{"formula": "Ba2Sr2NiCu4Ga", "sg": "P21/m", "xc": "r2SCAN meta-GGA", "V/N [Å³ per atom]": 27}
{"formula": "Mg2CrN3", "sg": "P-1", "xc": "r2SCAN meta-GGA", "V/N [Å³ per atom]": 10}
{"formula": "Pd6B", "sg": "Fddd", "xc": "r2SCAN meta-GGA", "V/N [Å³ per atom]": 14}
{"formula": "neodymium iridate", "sg": "Imm2", "xc": "r2SCAN meta-GGA", "V/N [Å³ per atom]": 13}
{"formula": "RbLi4Ti16Ga14Al4", "sg": "P4/mmm", "xc": "r2SCAN+rVV10", "V/N [Å³ per atom]": 17}
{"formula": "Li2HfCl6", "sg": "P-31m", "xc": "HSE06+D3", "V/N [Å³ per atom]": 21}
{"formula": "Li3Mn2N2", "sg": "Pmma", "xc": "r2SCAN meta-GGA", "V/N [Å³ per atom]": 12}
{"formula": "Mg2IrCu3", "sg": "R-3m", "xc": "r2SCAN meta-GGA", "V/N [Å³ per atom]": 14}
{"formula": "K2NaAs", "sg": "Cmcm", "xc": "HSE06 hybrid DFT", "V/N [Å³ per atom]": 34}
{"formula": "Ti4Hg2InC3", "sg": "R3m", "xc": "r2SCAN meta-GGA", "V/N [Å³ per atom]": 15}
{"formula": "Y2MgNSe2F", "sg": "P-1", "xc": "r2SCAN meta-GGA", "V/N [Å³ per atom]": 19}
{"formula": "In7Ga24SbP32", "sg": "P-43m", "xc": "r2SCANh", "V/N [Å³ per atom]": 22}